Calculated properties

Calculations on a (120)-oriented surface of wurtz-stannite Li₂CdGeO₄ with r²SCAN yield a surface energy of 0.72 J m-2.

Calculations on a (001)-oriented surface of LiHg₂GaS₄ (space group #121) with r2SCAN+rVV10 yield a surface energy of 0.37 J m-2.

With r²SCAN, we obtain for a (001)-oriented surface of Mg₂AsN₃ (space group #36) (remark: may be polar) a surface energy of 1.79 J m-2.

With r²SCAN, we obtain for a (100)-oriented surface of ErAsSe (space group #62) a surface energy of 0.40 J m-2.